1. Ba3Mg2Zn(1 1 0) surface [P4/mmm], 11.6-Å-thick slab: LDA work function 1.19 eV
2. Sc4SnBiN2 [P-6m2], (11-20) surface, 8.3 Å film: r²SCAN work function 3.49 eV